{"compound": "Au2Al2SSe3", "space_group": "C2", "method": "PBEsol", "shear modulus (Hill average) [GPa]": 13.71, "Young's modulus (Hill average) [GPa]": 36.90, "highest zone-centre vibration of the computed cell [cm⁻¹]": 379.1, "Poisson's ratio (Hill average)": 0.346, "longitudinal speed of sound in a polycrystal [km/s]": 2.961, "transverse speed of sound in a polycrystal [km/s]": 1.437}